ordered Sc2PdIn0.5Ga0.5 (R-3m, no. 166)
functional: r²SCAN
volume per atom: 19.3 Å³ per atom

Cu6Zn8Si (R-3)
functional: r²SCAN
calculated energy gap: 0.00 eV